First-principles data

1. H-Si(100) (2×1, singly terminated dimer atoms) relative to a-SiO2 at a surface OH coverage of 4.1 nm⁻², initial uptake of MoCl5 with no inhibitor, precursor partial pressure 10 Pa: transition-state theory on rev-vdW-DF2//r2SCAN+rVV10 (no better than guessing on published processes) (remark: this method missed its lab check on sticking probabilities; first steps on ideal surfaces, not a film's selectivity; one patch of a glass that a learned potential made; the slab has a lower form; this approach missed its lab check on selectivity; uptake on SiO2 may be too low) log10 uptake selectivity (rate on H-terminated Si over rate on SiO2) at 250 °C -2.9, log10 uptake selectivity (rate on H-terminated Si over rate on SiO2) at 400 °C -2.1, log10 uptake selectivity (rate on H-terminated Si over rate on SiO2) at 550 °C -1.6